{"formula": "hydroxylated wurtzite ZnO(0001), with 5.6 bridging OH per nm²", "case": "reaction Hf(NEtMe)4 → Hf(NEtMe)3* + NEtMe* (with further changes of bonds; Hf(NEtMe)4 = tetrakis(ethylmethylamido)hafnium), 1.08 nm² cell", "xc": "r²SCAN+rVV10", "remark": "this method missed its lab check on barriers; crowded by its periodic images; the polar slab has an unscreened field", "transition-state energy (relative to the separated reactants) [eV]": -2.70}
{"formula": "clean TiN(100)", "case": "reaction Ru(cymene)(chd) → Ru(chd)* + cymene* (Ru(cymene)(chd) = (1,3-cyclohexadiene)(p-cymene)ruthenium) at a full inhibitor layer of butanethiol (bound by BuSH → C4H9S* + ½ H2; 5.6 per nm²), less one molecule per cell,, surface cell area 1.78 nm²", "xc": "r²SCAN+rVV10", "remark": "not checked against measurements; a surface atom is drawn up, over an unknown barrier; from a constrained structure, not a true saddle; its electronic state is in doubt; the reference layer relaxed to a lower form", "transition-state energy (relative to the separated reactants) [eV]": 5.96, "activation barrier (from the adsorbed state) [eV]": 6.64, "shift of the transition-state energy by the inhibitor (inhibited less uninhibited surface, each at its best site) [eV]": 6.14}
{"formula": "La2O3(0001) (hexagonal, hydroxylated, 10.0 OH/nm²)", "case": "reaction [C6H6N]* + Ru(EtCp)2 → EtCp* + [C6H6N]Ru(EtCp) (Ru(EtCp)2 = bis(ethylcyclopentadienyl)ruthenium) at a full inhibitor layer of aniline (bound by aniline + OH* → C6H6N* + H2O; 3.3 per nm²), less one molecule per cell,, surface cell area 1.20 nm²", "xc": "rev-vdW-DF2//r²SCAN+rVV10", "remark": "not checked against measurements; from a constrained structure, not a true saddle; the constraint may raise the top; the slab has a lower form; the surface has many forms, and lower ones may exist; the true top may be higher", "transition-state energy (relative to the separated reactants) [eV]": 3.51, "activation barrier (from the adsorbed state) [eV]": 4.31}
{"formula": "Ru(0001) (clean surface)", "case": "reaction [C2H5O]* + Ru(EtCp)(dmpd) → dmpd* + [C2H5O]Ru(EtCp) (Ru(EtCp)(dmpd) = (2,4-dimethylpentadienyl)(ethylcyclopentadienyl)ruthenium) at a full inhibitor layer of ethanol (bound by EtOH → C2H5O* + ½ H2; 5.7 per nm²), less one molecule per cell,, surface cell area 1.57 nm²", "xc": "rev-vdW-DF2//r²SCAN+rVV10", "remark": "not checked against measurements; from a constrained structure, not a true saddle", "transition-state energy (relative to the separated reactants) [eV]": 3.04, "activation barrier (from the adsorbed state) [eV]": 3.57}